{"formula": "trigonal ordered Ge0.625Si0.375", "sg": "P3m1, no. 156", "case": "uniaxially strained by +0.5% along [11-20]", "xc": "DFT-LDA", "theoretical bandgap energy [eV]": 0.2}
{"formula": "rhombohedral AgO6SbTi2", "sg": "R3, no. 146", "xc": "GGA-PBEsol", "remark": "doubtful: it includes the strain energy of another functional's geometry", "ΔH_f [eV/atom]": -2.1}
{"formula": "monoclinic AgAlO12Sb4", "sg": "P2/m, no. 10", "case": "+4.5% [100]/[010] shear strain", "xc": "GGA-PBEsol", "density of states within about 0.4 eV of the Fermi energy [states/eV per atom]": 0.067, "strain energy per atom [meV per atom]": 2.860, "σ_shear [GPa]": 1.703}
{"formula": "Ca2ZnN2", "sg": "I4/mmm", "xc": "GGA-PBEsol", "lattice constant a [angstrom]": 3.550, "unit cell dimension c [angstrom]": 12.46, "calculated density [g/cc]": 3.670, "⟨d_NN⟩ [angstrom]": 2.044, "shortest center-to-vertex distance in the Ca coordination polyhedron [angstrom]": 2.376, "maximum first-shell bond length around calcium [angstrom]": 2.519, "expt.": "a = 3.583, c = 12.658 Å"}
{"formula": "monoclinic ordered Hf0.25Ti0.75O2", "sg": "P2, no. 3", "case": "under biaxial strain of +3% in the (001) plane", "xc": "GGA-PBEsol", "theoretical minimum direct energy gap [eV]": 2.727}
{"formula": "rhombohedral AlInMgO4", "sg": "R3m, no. 160", "case": "at 1.5 GPa", "xc": "HSE", "theoretical bandgap energy [eV]": 4.1}
{"formula": "monoclinic AlBN2", "sg": "C2/m, no. 12", "xc": "PET-OMAD-S (machine-learned potential)", "remark": "doubtful: it includes the strain energy of another functional's geometry", "ΔH_f [eV/atom]": -0.9}
{"formula": "cubic NbW", "sg": "Pm-3m, no. 221", "case": "at 4 GPa", "xc": "GGA-PBEsol", "average volume per atom [Å^3/atom]": 16}